Simulation summary

Nb₃WNi₄Ge₄ (Pm) by WC (remark: doubtful: it includes the strain energy of another functional's geometry) → mixing enthalpy with respect to Pnma NbNiGe and Pnma WNiGe -5.906 meV per atom